DFT results

## Ni(acac)2 adsorbed on Al/Ni-terminated NiAl(110) precovered with 7.3 CH3 per nm², 1.64 nm² cell, acac: acetylacetonate
optB88-vdW//rev-vdW-DF2 results
remark: a rough estimate, and no saddle
penetration barrier through the adlayer, relative to the gas-phase molecule: -0.08 eV